## Ga3Ba2Ge in Pmm2, no. 25
r2SCAN meta-GGA results
elastic constant C11: 104 GPa
elastic constant C12: 18.3 GPa
elastic constant C13: 21.4 GPa
elastic constant C22: 83.3 GPa
elastic constant C23: 17.6 GPa
elastic constant C33: 106 GPa

## Rb2KUCl6 in C2/m
r2SCAN+U results
uranium site moment: 2.72 μB

## Ag5Sb in Amm2, no. 38
r2SCAN meta-GGA results
V/N: 19.0 Å3/atom

## RuHfSb in F-43m, no. 216
r2SCAN meta-GGA results
spectral reflectance R(λ) at 450 nm: 48 %
spectral reflectance R(λ) at 550 nm: 25 %
spectral reflectance R(λ) at 633 nm: 40 %
spectral reflectance R(λ) at 650 nm: 41 %